At the PBEsol+DMFT level, monoclinic Ge3MoSiW in No. 8 shows a largest lasting moment of a d shell in the paramagnet of 0.057 μB, a largest instantaneous moment of a d shell of 1.697 μB and a mass enhancement of the quasiparticles of 1.031. At the PBEsol+DMFT level, cubic CrW3 in No. 225 shows a largest lasting moment of a d shell in the paramagnet of 0.169 μB, a largest instantaneous moment of a d shell of 1.900 μB and a mass enhancement of the quasiparticles of 1.116. At the PBEsol+DMFT level, tetragonal CoNi3 in No. 139 shows a largest lasting moment of a d shell in the paramagnet of 1.314 μB, a largest instantaneous moment of a d shell of 1.763 μB and a mass enhancement of the quasiparticles of 2.700. According to PBEsol+DMFT, CaVZnF6 in P312 (on the lattice of SrVZnF6) has a largest lasting moment of a d shell in the paramagnet of 2.990 μB and a largest instantaneous moment of a d shell of 3.017 μB. According to PBEsol+DMFT, orthorhombic F6NO2Ru in No. 65 (at a pressure of 6 GPa) has a largest lasting moment of a d shell in the paramagnet of 2.591 μB and a largest instantaneous moment of a d shell of 2.824 μB. According to PBEsol+DMFT, rhombohedral Ag2AuCo in No. 160 (using the PtAuAg2 cell parameters) has a largest lasting moment of a d shell in the paramagnet of 1.807 μB and a largest instantaneous moment of a d shell of 1.938 μB. At the PBEsol+DMFT level, cubic HgNi in No. 221 (using the AuNi cell parameters) shows a largest lasting moment of a d shell in the paramagnet of 0.065 μB, a largest instantaneous moment of a d shell of 0.899 μB and a mass enhancement of the quasiparticles of 1.379. According to PBEsol+DMFT, orthorhombic MgO4Ru in No. 30 has a largest lasting moment of a d shell in the paramagnet of 0.588 μB, a largest instantaneous moment of a d shell of 1.781 μB and a mass enhancement of the quasiparticles of 1.416. At the PBEsol+DMFT level, CuV2O6 in P-1 shows a largest lasting moment of a d shell in the paramagnet of 0.773 μB and a largest instantaneous moment of a d shell of 1.446 μB. At the PBEsol+DMFT level, tetragonal RhTa in No. 123 shows a largest lasting moment of a d shell in the paramagnet of 0.000 μB, a largest instantaneous moment of a d shell of 1.254 μB and a mass enhancement of the quasiparticles of 1.035. According to PBEsol+DMFT, cubic CoFeInV in No. 216 (remark: not the ground state) has a largest lasting moment of a d shell in the paramagnet of 0.820 μB, a largest instantaneous moment of a d shell of 1.895 μB and a mass enhancement of the quasiparticles of 2.104. At the PBEsol+DMFT level, Ta2Ti2CN3 in P3m1 shows a largest lasting moment of a d shell in the paramagnet of 0.239 μB, a largest instantaneous moment of a d shell of 1.442 μB and a mass enhancement of the quasiparticles of 1.207. According to PBEsol+DMFT, tetragonal CrTa2 in No. 129 has a largest lasting moment of a d shell in the paramagnet of 0.324 μB, a largest instantaneous moment of a d shell of 2.015 μB and a mass enhancement of the quasiparticles of 1.144. According to PBEsol+DMFT, tetragonal ordered W2.5Mo0.5Si in No. 115 has a largest lasting moment of a d shell in the paramagnet of 0.000 μB, a largest instantaneous moment of a d shell of 1.717 μB and a mass enhancement of the quasiparticles of 1.016. According to PBEsol+DMFT, NbO in R-3m (on the lattice of VO) has a largest lasting moment of a d shell in the paramagnet of 0.040 μB, a largest instantaneous moment of a d shell of 1.505 μB and a mass enhancement of the quasiparticles of 1.093. At the PBEsol+DMFT level, tetragonal Au2NiZn3 in No. 123 shows a largest lasting moment of a d shell in the paramagnet of 0.049 μB, a largest instantaneous moment of a d shell of 0.872 μB and a mass enhancement of the quasiparticles of 1.116. According to PBEsol+DMFT, tetragonal Al2NiSrZn in No. 107 has a largest lasting moment of a d shell in the paramagnet of 0.054 μB, a largest instantaneous moment of a d shell of 0.919 μB and a mass enhancement of the quasiparticles of 1.080. According to PBEsol+DMFT, MnAlTe in F-43m (on the lattice of MnRhTe) has a largest lasting moment of a d shell in the paramagnet of 3.113 μB and a largest instantaneous moment of a d shell of 3.304 μB. According to PBEsol+DMFT, monoclinic S2Se4Ti2Zr in No. 12 has a largest lasting moment of a d shell in the paramagnet of 0.062 μB, a largest instantaneous moment of a d shell of 1.449 μB and a mass enhancement of the quasiparticles of 1.055. According to PBEsol+DMFT, tetragonal Ir8MnTi in No. 83 has a largest lasting moment of a d shell in the paramagnet of 2.990 μB and a largest instantaneous moment of a d shell of 3.306 μB. According to PBEsol+DMFT, tetragonal NbSi2TaY2 in No. 115 has a largest lasting moment of a d shell in the paramagnet of 0.122 μB, a largest instantaneous moment of a d shell of 1.712 μB and a mass enhancement of the quasiparticles of 1.015. According to PBEsol+DMFT, B19 AuTi martensite has a largest lasting moment of a d shell in the paramagnet of 0.574 μB, a largest instantaneous moment of a d shell of 1.743 μB and a mass enhancement of the quasiparticles of 1.619. According to PBEsol+DMFT, tetragonal Al4Co in No. 139 has a largest lasting moment of a d shell in the paramagnet of 0.140 μB, a largest instantaneous moment of a d shell of 1.298 μB and a mass enhancement of the quasiparticles of 1.177. At the PBEsol+DMFT level, Ti2AgPdGa2 in P-6m2 shows a largest lasting moment of a d shell in the paramagnet of 0.310 μB, a largest instantaneous moment of a d shell of 1.666 μB and a mass enhancement of the quasiparticles of 1.265. At the PBEsol+DMFT level, BaNiZnAl2 in I4mm shows a largest lasting moment of a d shell in the paramagnet of 0.059 μB, a largest instantaneous moment of a d shell of 0.928 μB and a mass enhancement of the quasiparticles of 1.081. At the PBEsol+DMFT level, rhombohedral Se2V in No. 160 shows a largest lasting moment of a d shell in the paramagnet of 0.583 μB, a largest instantaneous moment of a d shell of 1.872 μB and a mass enhancement of the quasiparticles of 1.609. According to PBEsol+DMFT, beta-Nb2N in P-31m has a largest lasting moment of a d shell in the paramagnet of 0.026 μB, a largest instantaneous moment of a d shell of 1.677 μB and a mass enhancement of the quasiparticles of 1.099. According to PBEsol+DMFT, orthorhombic Hf5Mo in No. 65 (using the Ta5Mo cell parameters) has a largest lasting moment of a d shell in the paramagnet of 0.110 μB, a largest instantaneous moment of a d shell of 1.700 μB and a mass enhancement of the quasiparticles of 1.021. At the PBEsol+DMFT level, Ta2WMoC4 in Amm2 shows a largest lasting moment of a d shell in the paramagnet of 0.075 μB, a largest instantaneous moment of a d shell of 1.705 μB and a mass enhancement of the quasiparticles of 1.015. At the PBEsol+DMFT level, VInSbF6 in P3 shows a largest lasting moment of a d shell in the paramagnet of 2.971 μB and a largest instantaneous moment of a d shell of 3.005 μB. At the PBEsol+DMFT level, tetragonal Mg5Ni in No. 123 shows a largest lasting moment of a d shell in the paramagnet of 0.055 μB, a largest instantaneous moment of a d shell of 0.826 μB and a mass enhancement of the quasiparticles of 1.074. At the PBEsol+DMFT level, tetragonal TeV2 in No. 129 shows a largest lasting moment of a d shell in the paramagnet of 0.319 μB, a largest instantaneous moment of a d shell of 1.950 μB and a mass enhancement of the quasiparticles of 1.319.